Simulation summary

[LDA] TiVSi4 [F222], with the lattice vectors of TiNbSi4: density of electronic states g(E) within roughly 0.2 eV on either side of the Fermi level = 0.350 states/eV per atom
[LDA (VWN)] YNbSe2Te2 [P-6m2], pressurized to 4 GPa: density of electronic states g(E) within roughly 0.2 eV on either side of the Fermi level = 0.955 states/eV per atom